Simulation summary

[r²SCAN+rVV10] C9H13CuN4S4 in P-1: mean net atomic charge of Cu from Bader analysis = 0.83 e, mean net atomic charge of C from Bader analysis = 0.16 e, mean net atomic charge of N from Bader analysis = -0.81 e, mean net atomic charge of H from Bader analysis = 0.06 e, mean net atomic charge of S from Bader analysis = 0.03 e
[r²SCAN] Sn₄Y₂Zr₃ in No. 14: mean net atomic charge of Y from Bader analysis = 1.56 e, mean net atomic charge of Zr from Bader analysis = 1.15 e, mean net atomic charge of Sn from Bader analysis = -1.65 e
[r²SCAN+rVV10] AgIn₅S₈ in No. 111: mean net atomic charge of Ag from Bader analysis = 0.39 e, mean net atomic charge of In from Bader analysis = 1.32 e, mean net atomic charge of S from Bader analysis = -0.87 e
[r²SCAN+U] CrMgO₇P₂ in No. 2: mean net atomic charge of Mg from Bader analysis = 1.79 e, mean net atomic charge of Cr from Bader analysis = 1.54 e, mean net atomic charge of P from Bader analysis = 3.90 e, mean net atomic charge of O from Bader analysis = -1.59 e
[r²SCAN+rVV10] Ba₂Cl₇Sc in No. 4: mean net atomic charge of Ba from Bader analysis = 1.64 e, mean net atomic charge of Sc from Bader analysis = 2.01 e, mean net atomic charge of Cl from Bader analysis = -0.76 e
[r²SCAN] PtAlO2 in R-3m: mean net atomic charge of Pt from Bader analysis = 0.44 e, mean net atomic charge of Al from Bader analysis = 2.59 e, mean net atomic charge of O from Bader analysis = -1.51 e
[r²SCAN] Nb4NiSi in P4/mcc: mean net atomic charge of Nb from Bader analysis = 0.62 e, mean net atomic charge of Ni from Bader analysis = -1.24 e, mean net atomic charge of Si from Bader analysis = -1.22 e
[r²SCAN] Cr₃Ir₄V in No. 139: mean net atomic charge of V from Bader analysis = 1.30 e, mean net atomic charge of Cr from Bader analysis = 0.95 e, mean net atomic charge of Ir from Bader analysis = -1.04 e
[r²SCAN+rVV10] cesium selenide in No. 62: mean net atomic charge of Cs from Bader analysis = 0.73 e, mean net atomic charge of Se from Bader analysis = -1.46 e
[r²SCAN] Ca2Pd4AuSn3 in P-4m2: mean net atomic charge of Ca from Bader analysis = 1.45 e, mean net atomic charge of Pd from Bader analysis = -0.74 e, mean net atomic charge of Au from Bader analysis = -0.67 e, mean net atomic charge of Sn from Bader analysis = 0.24 e
[r²SCAN] ScNi6Zn6 in Immm: mean net atomic charge of Sc from Bader analysis = 1.63 e, mean net atomic charge of Ni from Bader analysis = -0.37 e, mean net atomic charge of Zn from Bader analysis = 0.10 e
[r²SCAN] La4Ir3Ga in Pmm2: mean net atomic charge of La from Bader analysis = 1.37 e, mean net atomic charge of Ir from Bader analysis = -1.61 e, mean net atomic charge of Ga from Bader analysis = -0.64 e
[r²SCAN] KPbB5O9 in P21/c: mean net atomic charge of K from Bader analysis = 0.88 e, mean net atomic charge of Pb from Bader analysis = 1.50 e, mean net atomic charge of B from Bader analysis = 2.43 e, mean net atomic charge of O from Bader analysis = -1.61 e
[r²SCAN+rVV10] Br₈In₃K₃Pb in No. 166: mean net atomic charge of K from Bader analysis = 0.84 e, mean net atomic charge of Pb from Bader analysis = 1.19 e, mean net atomic charge of In from Bader analysis = 0.73 e, mean net atomic charge of Br from Bader analysis = -0.74 e
[r²SCAN+U] RbMnF₄·H₂O in No. 15: mean net atomic charge of Rb from Bader analysis = 0.92 e, mean net atomic charge of Mn from Bader analysis = 2.03 e, mean net atomic charge of O from Bader analysis = -1.24 e, mean net atomic charge of H from Bader analysis = 0.64 e, mean net atomic charge of F from Bader analysis = -0.75 e
[r²SCAN+rVV10] AcBrPt in No. 164: mean net atomic charge of Pt from Bader analysis = -1.17 e, mean net atomic charge of Ac from Bader analysis = 1.94 e, mean net atomic charge of Br from Bader analysis = -0.76 e